With HSE06, we obtain for a Tc$_{Al}$ center in alpha-Al$_2$O$_3$ (charge +1, spin 3/2, about C3 symmetry, nucleus: Tc with 6 O at 1.96 to 2.00 Å, part of the defect and with the most spin) (remark: not checked against measurements) an e²qQ/h of ⁹⁹Tc of -2.45 MHz and a η$_Q$ of 0.00.
With HSE06, we obtain for a W$_{Hf}$ center in HfO$_2$ (space group Pca2$_1$) (net spin 2 μB at charge 0 and 3 μB at charge -1) (remark: such values missed their lab check) a reorganisation energy λ for q = 0, starting at the q = -1 equilibrium geometry of 1.44 eV, a HR factor, q = 0, starting at the q = -1 geometry of 46, an effective harmonic phonon energy of the q = 0 potential energy curve in the 0/-1 configuration coordinate diagram of 27 meV, a reorganisation energy λ for q = -1, starting at the q = 0 equilibrium geometry of 1.34 eV, a HR factor, q = -1, starting at the q = 0 geometry of 52 and an effective harmonic phonon energy of the q = -1 potential energy curve in the 0/-1 configuration coordinate diagram of 22 meV.
Calculations on the reaction OH* + HCOOH → O2CH* + H2O (surface group's replacement) on InGaZnO$_4$ (amorphous, OH coverage 6.9 nm⁻²) (1.16 nm² cell) with HSE06-D3(BJ)//r2SCAN+rVV10 (remark: one patch of a glass that a learned potential made) yield a calculated gap between the highest occupied and lowest unoccupied levels of the unreacted thin slab (surface states included) of 3.01 eV, a vacuum-referenced highest occupied level of the unreacted slab of -6.69 eV, a slab ε$_{LUMO}$ referenced to the vacuum level (before reaction) of -3.68 eV, a calculated gap between the highest occupied and lowest unoccupied levels of the reacted thin slab (surface states included, any gaseous product removed) of 2.96 eV, an E$_{HOMO}$ − E$_{vac}$ of the slab after the reaction step with any gaseous product removed of -6.49 eV and an E$_{LUMO}$ − E$_{vac}$ of the slab after reaction, with any gaseous byproduct removed of -3.53 eV.
Calculations on the V$_{Ga}$-Hf$_{Ga}$ complex in β-Ga$_2$O$_3$ (space group C2/m) (on the Ga site with 4 O neighbours at a mean 1.84 Å and the Ga site with 4 O neighbours at a mean 1.84 Å, net spin 2 μB at charge +2 and 1 μB at charge +1) with DD-r2SCAN (remark: one charge is never the lowest (negative U); the pair isn't bound at some charges; the carrier changes its orbital on the way; one vibration describes it poorly; the host also self-traps holes; such barriers missed their lab check, and real ones can be far lower) yield a Marcus barrier height for hole trapping at the defect with charge +1 of 0.00 eV.
With optB88-vdW//rev-vdW-DF2, we obtain for the reaction of Mo(PF$_3$)$_6$ gas with 18 CH$_3$CH(CH$_3$)OH gas to form solid molybdenum, 18 CH$_3$C(CH$_3$)O(g), 6 PH$_3$(g) and 18 HF(g) (remark: this method missed its lab check, putting depositions too far uphill) a Δ$_r$G at 300 °C, p$_i$ = 1 bar for every gas of -0.32 eV.
Calculations on 6-atom Zn nucleus on an Al(111) substrate (lowest heaped or upright form) with r2SCAN+rVV10 yield a shortest Zn-Zn internuclear distance in the cluster of 2.46 Å, a d$_{min}$(Al_surf) of 2.56 Å, a net spin magnetisation of the cluster by Hirshfeld partitioning of 0.0 μ_B and a cluster–support adhesion energy, E$_{adh}$ (gas-phase cluster fixed in the adsorbed geometry as reference, positive for binding) of 6.35 eV.
With RPBE ΔSCF on r2SCAN+rVV10 geometries, we obtain for a C atom (bonded to O and Co; one of 2 alike) of intact adsorbed dicobalt hexacarbonyl tert-butylacetylene on adsorbate-free Cu(111) (coverage 0.67 per nm²) (remark: its lab check passed, but had no case like this; partly dissociated, with a bond stretched by over 18%) a C 1s core-level binding energy relative to E$_F$ (calibrated against one experimental peak) of 285.95 eV.
Calculations on a Zn atom (bonded to 4 O; 3.45 Å from the defect) at an O vacancy with one H 2.7 Å away (charge -1; as H on metal; the missing O was bonded to 1 In and 3 Zn; the metals nearest to the vacant site are Zn at 1.6 Å, Zn at 1.8 Å, In at 2.0 Å, Zn at 2.2 Å and Zn at 3.1 Å) in amorphous In-Ga-Zn oxide (In:Ga:Zn = 5:1:6) with HSE06 on r2SCAN geometries (remark: such values missed their lab check; a learned potential made the glass; it may ionize in a larger cell; metals trap two of the electrons, and in HSE06 such forms are almost never as stable as charge +1; the sign means little, as η is near 1) yield an electric quadrupole interaction constant C_Q(⁶⁷Zn) of -12.2 MHz.
With r2SCAN ΔSCF, we obtain for an In atom (neighbours O at 2.10, 2.11, 2.23 and 2.51 Å; H at 1.79 Å; nearest metal In at 3.30 Å; 1.79 Å from the defect) at interstitial H (charge -1; as H on metal; nearest metals In at 1.8 Å, Ga at 2.3 Å, In at 2.9 Å, In at 2.9 Å and In at 3.7 Å) in amorphous In-Ga-Zn-O (In:Ga:Zn = 10:1:1) (remark: not checked against measurements; a learned potential made the glass; usually not the lowest form at this charge; without the cell's charged background, about 0.2 eV higher per unit of positive charge) an In 3d core-level binding energy shift relative to the In average in the defect-free film of -0.33 eV.
With HSE06-D3(BJ)//r2SCAN+rVV10, we obtain for the reaction Y* + 3 F* + 3 SiBr4(g) → Y vacancy + YBr3(g) + 3 SiFBr3(g) at a top Y atom (originally bonded to 8 F) on YF3(010) (1.66 nm² cell) (remark: r2SCAN+rVV10 missed its lab check on which materials etch) an overall reaction energy per removed atom of 4.52 eV.
With RPBE//rev-vdW-DF2, we obtain for the reaction CCN* → CN* + C* on Pt(111) (remark: not checked against measurements) a reaction energy for separately adsorbed reactants and products of 0.75 eV.
With DD-PBE0 on HSE06 geometries, we obtain for Tc on Mg's site in MgO (space group Fm-3m) (charge +3, spin 1, about D4h symmetry, nucleus: Mg with 6 O at 2.03 to 2.18 Å, 3.06 Å from the atom with the most spin, mean of 8 alike) (remark: the isotropic part lacks core polarization) an A$_{iso}$(²⁵Mg) of -0.94 MHz and an anisotropic ²⁵Mg hyperfine coupling constant b (A∥ = a + 2b) of -0.20 MHz.
With PBEsol, we obtain for the band of the rock of GeH3 bonded to Ge (2 modes per cell) at the reacting site after the step GeH4(g) → GeH3* + H* (at two bonded surface atoms (bare Ge and bare Ge)) on otherwise H-terminated Ge(110) (1.4 nm² cell) (remark: not checked against measurements; the product may have lower forms) an I$_{IR}$ per cell (E ⊥ surface) of 1.4 km/mol.
With optB86b-vdW on r2SCAN geometries, we obtain for Cd dissolved in TaN (space group P$\bar{6}$2m) (rich limits set by the pure elements or spontaneous vacancies, ignoring other compounds) (remark: the same calculation in r2SCAN missed its lab check; may not be converged with the cell's size; this route is in doubt) an activation energy for Ta-vacancy-mediated diffusion at equilibrium under Ta-rich conditions, referenced to the most stable site of 7.32 eV and a Q (V_Ta mechanism, equilibrium, N-rich, from the most stable site) of 4.64 eV.
With PBE0-D3(BJ)//ωB97X-D3(BJ), we obtain for the protonolysis reaction NbCl$_5$ + CH$_3$C(O)OH → Nb(CH$_3$C(O)O)Cl$_4$ + HCl in the gas phase (remark: the same calculation in ωB97M-V missed its lab check on activation energies) a singlet TS enthalpy relative to isolated reactants (T = 298 K) of 1.2 kJ/mol.
With harmonic transition-state theory on optB88-vdW//rev-vdW-DF2, we obtain for Si$_3$H$_8$* → SiH$_3$SiHSiH$_3$* + H* on Si-terminated PtSi(011) (b < a < c) with 5.1 F nm⁻² preadsorbed (1.58 nm² cell) (remark: the same calculation in rev-vdW-DF2 missed its lab check on clean surfaces' barriers) a log10 of the site-normalized backward rate constant in s⁻¹ at unit coverages, 300 °C of 10.4.
With rev-vdW-DF2 on r2SCAN+rVV10 geometries, we obtain for the reaction Si-CH3 + H2S → Si-SH + CH4 of one molecule with one Si-CH3 bond in amorphous carbon-doped silicon oxide (SiCOH) with a methyl/Si molar ratio of one third (represented by Si$_{30}$C$_{10}$O$_{55}$H$_{30}$) (mean over 3 typical bonds) (remark: the same calculation in r2SCAN+rVV10 missed its lab check on reaction energies; the glass is a bond-switching model) a reaction energy ΔE (from the isolated molecule and bare glass, byproduct released as gas, negative if favorable) of -0.57 eV.
Calculations on vanadium replacing Al in ScAl (space group Pm$\bar{3}$m) with optB86b-vdW on r2SCAN geometries (remark: not checked against measurements) yield a solution energy of V relative to bulk V and bulk Al of 0.83 eV.
With PBEsol, we obtain for Hf/C co-substituted zinc-blende Al$_{0.75}$Sc$_{0.25}$N with cation-site Hf and anion-site C fractions of 4.17% and 4.17% respectively (stress-free, one quasi-random Al34Sc12Hf2C2N46 cell) (remark: not checked against measurements) a total energy relative to the wurtzite structure of 110.8 meV per formula unit.
With optB88-vdW//rev-vdW-DF2, we obtain for the reaction SiH3N(CH3)2* → N(CH3)2* + SiH3* on Si-terminated IrSi(011) (axes b < a < c) precovered with 3.8 N(CH3)2 per nm² (1.57 nm² cell) (remark: the same calculation in rev-vdW-DF2 missed its lab check on clean surfaces' barriers; the layer rearranges into a higher form than its reference, and a lower one may exist; it may split as it lands; only an estimate, as no saddle converged) an intrinsic activation energy of the surface step, from the adsorbed reactant of 0.42 eV.
With ωB97M-V/SMD//B3LYP-D4 with 12 explicit outer waters and a learned potential's vibrations, we obtain for the aqueous conversion of [GeCl2(H2O)] (trigonal pyramidal, singlet) to [GeCl2(H2O)2] (seesaw, singlet) (balanced by liquid water) (remark: not checked against measurements; unsure by about 10 kJ/mol) a standard Gibbs free energy change at 25 °C of 30.0 kJ/mol.
With ωB97M-V//ωB97X-D3(BJ), we obtain for Cr(C$_2$H$_4$)(CO)$_5$⁺ → Cr(C$_2$H$_4$)(CO)$_4$⁺ + CO (gas phase) (remark: not checked against measurements; far from the other functionals; the double hybrid and the other functionals disagree; a ground state's spin is unsure) an energy change on dissociation at 0 K of 1.09 eV.
Calculations on a C atom (bonded to 3 H and Al) of intact adsorbed AlMe2(OiPr) on adsorbate-free W(110) (coverage 0.88 per nm²) with PBEsol ΔSCF on r2SCAN+rVV10 geometries (remark: not checked against measurements; at best metastable, as a reacted form is lower) yield a C 1s CLS (reference: C bonded to 3 H and Al in gas-phase Al(CH3)2(OiPr), work function φ of the adsorbate-free surface added) of -1.25 eV.
With ωB97X-D3(BJ), we obtain for the gas-phase protolysis MoH(CH3O)Cp2 + CH3OH → Mo(CH3O)2Cp2 + H2 a S(TS) − S(separated reactants) at 298 K and 1 bar on the singlet spin surface of -147.3 J/(mol K) and a ZPE contribution to ΔH‡ relative to the separated reactants on the singlet surface of -12.9 kJ/mol.